Simulation summary

Within transition-state theory on r2SCAN+rVV10, H2O adsorbed on a full inhibitor layer of 1-hexyne (bound by BuCCH + OH* → C6H9* + H2O; 5.0 per nm²) on amorphous HfO<sub>2</sub> with 6.7×10¹⁴ OH/cm² (1.19 nm² slab cell, gas phase at 10 Pa) (remark: this method missed its lab check on layers' densities and losses; one patch of a glass that a learned potential made; the reference surface relaxed to a lower form) is found to have a log10(equilibrium coverage) of the molecularly adsorbed species at 250 °C, as a fraction of sites and with reactions neglected of -4.1.
Within transition-state theory on r2SCAN+rVV10, MoO2Cl2 adsorbed on a full inhibitor layer of benzoic acid (bound by PhCOOH + OH* → C7H5O2* + H2O; 3.4 per nm²), less one molecule per cell, on amorphous SiO<sub>2</sub> with 4.1×10¹⁴ OH/cm² (1.45 nm² slab cell, gas phase at 10 Pa) (remark: not checked against measurements; one patch of a glass that a learned potential made; the slab has a lower form; with estimated vibrations) is found to have a log10(equilibrium coverage) of the molecularly adsorbed species at 400 °C, as a fraction of sites and with reactions neglected of -7.2.
Bis(ethylcyclopentadienyl)ruthenium adsorbed on β-Si3N4(0001) with 6.0 Si-H and 6.0 NH per nm² (1.50 nm² cell, gas at 10 Pa) was studied in transition-state theory on optB88-vdW//r2SCAN+rVV10 (remark: not checked against measurements), where its log10(equilibrium coverage) of the molecularly adsorbed species at 250 °C, as a fraction of sites and with reactions neglected equals -5.3.
Within transition-state theory on r2SCAN+rVV10, tetrakis(tert-butoxo)hafnium adsorbed on TiN(111) with θ(O) = 1 at the next N sites and θ(H) = 1/3 on top of the O (1.62 nm² slab cell, gas phase at 10 Pa) (remark: not checked against measurements; a lower, reacted state exists) is found to have a log10(equilibrium coverage) of the molecularly adsorbed species at 250 °C, as a fraction of sites and with reactions neglected of -6.1.
H2 adsorbed on amorphous WO3 with 4.1 OH per nm² (a model of tungsten's native oxide), carrying the product of Mo(C6H6)2 → Mo(C6H6)* + C6H6 (1.46 nm² cell, gas at 10 Pa) was studied in transition-state theory on HSE06-D3(BJ)//r2SCAN+rVV10 (remark: not checked against measurements; one patch of a glass that a learned potential made; the precursor's own reaction is doubtful), where its log10(equilibrium coverage) of the molecularly adsorbed species at 250 °C, as a fraction of sites and with reactions neglected equals -7.7.
Within transition-state theory on ωB97M-V//r2SCAN+rVV10, H2 adsorbed on a full inhibitor layer of butylphosphonic acid (bound by BuPO3H2 + OH* → PC4H10O3* + H2O; 3.4 per nm²) on amorphous MoO<sub>3</sub> surface bearing 4.1 OH groups per square nanometer, a model of the native oxide on Mo metal (1.46 nm² slab cell, gas phase at 10 Pa) (remark: r2SCAN+rVV10 missed its lab check on layers' densities and losses; one patch of a glass that a learned potential made; the reference surface relaxed to a lower form) is found to have a log10(equilibrium coverage) of the molecularly adsorbed species at 250 °C, as a fraction of sites and with reactions neglected of -7.5.
Within transition-state theory on ωB97M-V//r2SCAN+rVV10, H2 adsorbed on amorphous Al<sub>2</sub>O<sub>3</sub> with adsorbed O-Ru(EtCp)* (OH density 7.2 per nm²) from the reaction of Ru(EtCp)(dmpd) with O-H* that releases dimethylpentadiene (Hdmpd) (1.11 nm² slab cell, gas phase at 10 Pa) (remark: not checked against measurements; a bond of the adsorbed molecule is much longer than in the gas; one patch of a glass that a learned potential made; the slab has a lower form) is found to have a log10(equilibrium coverage) of the molecularly adsorbed species at 250 °C, as a fraction of sites and with reactions neglected of -9.4.
Within transition-state theory on r2SCAN+rVV10, bis(ethylcyclopentadienyl)ruthenium adsorbed on a full inhibitor layer of trimethoxy(propyl)silane (bound by Si(nPr)(OMe)3 → SiC6H15O3* + ½ H2; 1.4 per nm²) on Co (0001), bare (1.47 nm² slab cell, gas phase at 10 Pa) (remark: not checked against measurements; the inhibitors move aside, over an unknown barrier; with estimated vibrations) is found to have a log10(equilibrium coverage) of the molecularly adsorbed species at 250 °C, as a fraction of sites and with reactions neglected of -6.3.
Within transition-state theory on r2SCAN+rVV10, H2 adsorbed on a full inhibitor layer of butanethiol (bound by BuSH → C4H9S* + H*; 5.1 per nm²) on clean (001) surface of C54-TiSi<sub>2</sub> (1.57 nm² slab cell, gas phase at 10 Pa) (remark: this method missed its lab check on layers' densities and losses; the slab has a lower form) is found to have a log10(equilibrium coverage) of the molecularly adsorbed species at 250 °C, as a fraction of sites and with reactions neglected of -7.1.
Bis(ethylcyclopentadienyl)ruthenium adsorbed on a full inhibitor layer of (dimethylamino)trimethylsilane (bound by SiMe3(NMe2) + H* → SiC3H9* + C2H7N; 2.8 per nm²) on (0001) surface of wurtzite CoO bearing 5.7 bridging OH groups per square nanometre, representing cobalt native oxide (1.40 nm² slab cell, gas phase at 10 Pa) was studied in transition-state theory on rev-vdW-DF2//r2SCAN+rVV10 (remark: not checked against measurements; this method nearly closes the oxide's gap; with estimated vibrations), where its log10(equilibrium coverage) of the molecularly adsorbed species at 250 °C, as a fraction of sites and with reactions neglected equals -9.9.
HfCl4 adsorbed on a full inhibitor layer of acetone (bound by acetone → C3H5O* + ½ H2; 4.4 per nm²), less one molecule per cell, on Ru (0001), bare (1.57 nm² slab cell, gas phase at 10 Pa) was studied in transition-state theory on rev-vdW-DF2//r2SCAN+rVV10 (remark: not checked against measurements; with estimated vibrations), where its log10(equilibrium coverage) of the molecularly adsorbed species at 250 °C, as a fraction of sites and with reactions neglected equals -3.2.
Within transition-state theory on rev-vdW-DF2//r2SCAN+rVV10, MoO2Cl2 adsorbed on a full inhibitor layer of aniline (bound by aniline → C6H6N* + ½ H2; 3.9 per nm²) on Mo(110) surface covered by half a monolayer of oxygen on triply coordinated sites in a (2×1) pattern (1.82 nm² slab cell, gas phase at 10 Pa) (remark: not checked against measurements; with estimated vibrations) is found to have a log10(equilibrium coverage) of the molecularly adsorbed species at 400 °C, as a fraction of sites and with reactions neglected of -10.0.
Within transition-state theory on rev-vdW-DF2//r2SCAN+rVV10, bis(acetylacetonato)dioxomolybdenum adsorbed on a full inhibitor layer of (dimethylamino)trimethylsilane (bound by SiMe3(NMe2) → SiC5H14N* + ½ H2; 2.0 per nm²), less one molecule per cell, on W (110), bare (1.48 nm² slab cell, gas phase at 10 Pa) (remark: not checked against measurements; with estimated vibrations) is found to have a log10(equilibrium coverage) of the molecularly adsorbed species at 250 °C, as a fraction of sites and with reactions neglected of 0.0.
Tricarbonyl(trimethylenemethane)ruthenium adsorbed on a full inhibitor layer of butyltrihydroxysilane (bound by Si(nBu)(OH)3 → SiC4H11O3* + ½ H2; 5.4 per nm²), less one molecule per cell, on Cu (111), bare (1.48 nm² slab cell, gas phase at 10 Pa) was studied in transition-state theory on optB88-vdW//r2SCAN+rVV10 (remark: not checked against measurements; the reference layer relaxed to a lower form; with estimated vibrations), where its log10(equilibrium coverage) of the molecularly adsorbed species at 250 °C, as a fraction of sites and with reactions neglected equals -9.4.
Within transition-state theory on optB88-vdW//r2SCAN+rVV10, tetrakis(dimethylamido)hafnium adsorbed on a full inhibitor layer of (dimethylamino)trimethylsilane (bound by SiMe3(NMe2) + H* → SiC3H9* + C2H7N; 2.3 per nm²), less one molecule per cell, on rutile SnO<sub>2</sub>(110) with 4.7 nm⁻² terminal OH and 4.7 nm⁻² bridging OH (1.29 nm² slab cell, gas phase at 10 Pa) (remark: not checked against measurements; sensitive to the slab's thickness; with estimated vibrations) is found to have a log10(equilibrium coverage) of the molecularly adsorbed species at 250 °C, as a fraction of sites and with reactions neglected of -2.3.
Within transition-state theory on HSE06-D3(BJ)//r2SCAN+rVV10, tricarbonyl(trimethylenemethane)ruthenium adsorbed on a full inhibitor layer of (dimethylamino)trimethylsilane (bound by SiMe3(NMe2) + H* → SiC3H9* + C2H7N; 2.8 per nm²), less one molecule per cell, on hydroxylated wurtzite ZnO(0001), with 5.6 bridging OH per nm² (1.44 nm² cell, gas at 10 Pa) (remark: not checked against measurements; the polar slab has an unscreened field; with estimated vibrations) is found to have a log10(equilibrium coverage) of the molecularly adsorbed species at 250 °C, as a fraction of sites and with reactions neglected of -6.2.
MoO2Cl2 adsorbed on a full inhibitor layer of (dimethylamino)trimethylsilane (bound by SiMe3(NMe2) → SiC5H14N* + ½ H2; 1.9 per nm²), less one molecule per cell, on bare Ir(111) (1.59 nm² cell, gas at 10 Pa) was studied in transition-state theory on rev-vdW-DF2//r2SCAN+rVV10 (remark: not checked against measurements; with estimated vibrations), where its log10(equilibrium coverage) of the molecularly adsorbed species at 400 °C, as a fraction of sites and with reactions neglected equals 0.0.
HfCl4 adsorbed on a full inhibitor layer of butylphosphonic acid (bound by BuPO3H2 → PC4H10O3* + ½ H2; 5.2 per nm²), less one molecule per cell, on clean c-TaN(100), distorted (1.54 nm² slab cell, gas phase at 10 Pa) was studied in transition-state theory on optB88-vdW//r2SCAN+rVV10 (remark: not checked against measurements; its electronic state is in doubt; the adsorbed precursor has a lower state, perhaps behind a barrier; the ideal slab's distortion is peculiar to this cell; the reference layer relaxed to a lower form; with estimated vibrations), where its log10(equilibrium coverage) of the molecularly adsorbed species at 250 °C, as a fraction of sites and with reactions neglected equals -6.3.
Within transition-state theory on r2SCAN+rVV10, bis(ethylcyclopentadienyl)ruthenium adsorbed on a full inhibitor layer of (dimethylamino)trimethylsilane (bound by SiMe3(NMe2) + H* → SiC3H9* + C2H7N; 3.3 per nm²) on Si<sub>0.5</sub>Ge<sub>0.5</sub>(100) with Si–Ge dimers each carrying OH on the Si and H on the Ge, the OH alternating sides along the row (1.22 nm² slab cell, gas phase at 10 Pa) (remark: not checked against measurements; one random arrangement of the alloy; with estimated vibrations) is found to have a log10(equilibrium coverage) of the molecularly adsorbed species at 250 °C, as a fraction of sites and with reactions neglected of -9.7.
Tetrakis(dimethylamido)hafnium adsorbed on a full inhibitor layer of butanethiol (bound by BuSH → C4H9S* + H*; 4.4 per nm²), less one molecule per cell, on bare NiSi(010) slab cut from the Pnma cell with b as its shortest edge (1.13 nm² slab cell, gas phase at 10 Pa) was studied in transition-state theory on r2SCAN+rVV10 (remark: not checked against measurements; crowded by its periodic images; the reference layer relaxed to a lower form; the slab has a lower form; with estimated vibrations), where its log10(equilibrium coverage) of the molecularly adsorbed species at 250 °C, as a fraction of sites and with reactions neglected equals -9.8.